Simulation summary

1. three-coordinated O vacancy next to the Si dopant in the polar phase of HfO2 (Δμ(O) = −4 eV): VASP (HSE06 single points, Freysoldt) trap depth of the first electron 1.76 eV, optical ionisation energy of the first captured electron 3.39 eV, defect correlation energy U -0.595 eV, Eb 1.23 eV